{"formula": "AuCd2AlS4", "sg": "I-42m", "xc": "DFT-PBEsol", "electron effective mass m* [mₑ]": 0.12}
{"formula": "TlInRuH6", "sg": "P312", "xc": "DFT (r2SCAN)", "electron effective mass m* [mₑ]": 0.53}
{"formula": "Cu2InAlSe3S", "sg": "P1", "xc": "HISS", "electron effective mass m* [mₑ]": 0.18}
{"formula": "K2LaYTe4", "sg": "No. 10", "xc": "vdW-DF-cx", "remark": "doubtful", "electron effective mass m* [mₑ]": 0.48}